rev-vdW-DF2 gives solid Ir(C5Me5)(C6H6) (molecular crystal, space group P-1, 4 formula units per primitive cell) a mean Ir–C bond distance of 2.199 Å, a shortest intermolecular C···H distance of 2.68 Å, a shortest intermolecular H···H distance of 2.11 Å, a shortest intermolecular C···C distance of 3.43 Å and a shortest intermolecular Ir···C distance of 4.37 Å.